Computed values

* β-Si3N4(0001) (θ_F = 6.0 nm⁻², θ_NH = 6.0 nm⁻²), reaction Si* + F* + SiCl4(g) → SiCl* + SiFCl3(g) at a top Si atom (originally bonded to 3 N and 1 F), lateral cell area of 1.50 nm²: RPBE//r²SCAN+rVV10 (remark: not checked against measurements) reaction energy of the ligand uptake step 0.24 eV
* ruthenium in No. 194, copper on a ruthenium site at an I2-type (0001) stacking fault: DFT-r2SCAN Bader charge of Cu at the site nearest the fault plane 0.07 e, distance between copper and its closest atom, for Cu on the site nearest the fault plane 2.674 Å, Q_Bader(Cu), far from the fault 0.07 e, nearest-neighbor distance of Cu far from the fault 2.65 Å, V_rel (far from the fault) -1.2 Å3